Calculated properties

Task: estimate the rev-vdW-DF2 result for a single Ta adatom on diamond(111), with one H on each top C atom (remark: the same calculation in r2SCAN+rVV10 missed its lab check on barriers).
Answer: lowest-barrier direction's hop activation energy 0.027 eV